DFT results

MgInGe (space group F-43m, #216) by PBEsol => lowest zone-center optical phonon frequency (negative if imaginary) 127.3 1/cm
RhPtNi3Al10 (space group Pm, #6) by MACE-MPA-0 (machine-learned potential) => lowest zone-center optical phonon frequency (negative if imaginary) 37.08 1/cm
TaRu3 (space group Pm-3m), +1% uniaxial strain along [110] by PBEsol => lowest zone-center optical phonon frequency (negative if imaginary) 122.9 1/cm
VTaC2 (space group P4/mmm, #123) by PW91 => lowest zone-center optical phonon frequency (negative if imaginary) 201.6 1/cm